compound	case	theory	remark	result
Ca2In–zinc oxide (10-10) interface	-	r²SCAN	-	specific interfacial energy -3.71 J/m²
Cc Ga2Se3(010) on R3m BaTiO3(11-20)	-	r²SCAN+rVV10 with HSE06 band edges	-	hole barrier from the film into the substrate 2.55 eV; electron barrier from the substrate into the film 0.94 eV
Sn-on-Ga or Sn-on-In substitutional defect at the interface of In0.5Ga0.5As on (001) InP	1.43×10¹⁴ per cm²	r²SCAN	-	energy to transfer the dopant from the InP interior to the interface -0.18 eV; energy to transfer the dopant from the In0.5Ga0.5As interior to the interface 0.04 eV; impurity transfer energy from bulk InP to bulk In0.5Ga0.5As -0.22 eV
trivanadium silicide–Cd2SeTe (110) interface	-	r²SCAN with HSE06 band edges	this method failed a lab check: a barrier's change between two contacts on one III–V crystal; this method failed a lab check: a barrier's change between two nitrides or other such compounds on Si or Ge	n-type SBH -0.35 eV; p-type SBH 1.45 eV
cadmium sulfide/CdSTe (Te content 25%) heterojunction, coherently strained to (001)-oriented InP	-	HSE06+SOC	-	electron barrier from the first layer into the second layer 0.016 eV; hole barrier from the first layer into the second layer -0.754 eV; theoretical bandgap of the first layer 2.092 eV; theoretical bandgap of the second layer 1.353 eV
SRO (100) with a calcium fluoride (110) overlayer	-	r²SCAN+rVV10	this method missed its lab check	out-of-plane electronic dielectric constant of the film 2.21
magnesium oxide (100) with a zirconium monotelluride (10-10) overlayer	-	r²SCAN+rVV10	-	shortest nearest-neighbour distance across the interface 3.35 Å; interface dipole potential 0.28 eV
SiGe (110)/InGaP2 (112) [zincblende (110)] interface, coincidence cell 2	-	r²SCAN+rVV10 with dielectric-dependent hybrid r²SCAN band edges	not checked against measurements	hole barrier from the film into the substrate 0.65 eV; electron barrier from the substrate into the film -0.23 eV